AM05+U run on ErGa3 [Pm-3m], at 10 GPa finished: net magnetic moment = 0.74 μB/atom
r²SCAN run on In2Al2S5O [C2], +1% uniaxial strain along [100] finished: mean electron effective mass = 0.18 m_e
PBE run on PbCaTi2O6 [P4/mmm], at 4.5 GPa finished: volume = 11.8 Å³/atom
HSE06 run on GeSe, nanosheet, in-plane uniaxial ε = +1%, ⊥ shortest lattice translation finished: computed band gap = 1.26 eV